Computed values

formula; functional; remark; Δ_rE for separately adsorbed species [eV]
CH3C(C)CHC(C)CH3* + O* → CH3C(C)CHC(C)CH2* + OH* on Ru(0001); rev-vdW-DF2; not checked against measurements; 0.82